First-principles data

According to r2SCAN+rVV10, LaHfSbO5 in #123 has a formation enthalpy of -3.04 eV per atom.
According to r2SCAN, Mn3IrCu2 in C2/m has a formation enthalpy of -0.17 eV per atom.